Formula	Symmetry	Functional	Energy of formation [eV/atom]
Sc₂SnAs	#166	r2SCAN+D3(BJ)-ATM	-1.12